When Fm-3m NaCl(100) on I-4 ZnAl2Te4(001), lattice match 3 is calculated with r2SCAN+rVV10, the work per unit area to separate the interface into two free surfaces is 0.314 J/m², the minimum distance across the interface d_min is 2.24 Å and the interface dipole potential step ΔV is -2.29 eV.

We ran DFT-r2SCAN on the PtV/amorphous ZrO2 interface (remark: a learned potential made the glass; this method failed a lab check: effective work function on HfO₂) and found that its gate electrode EWF is 4.30 eV.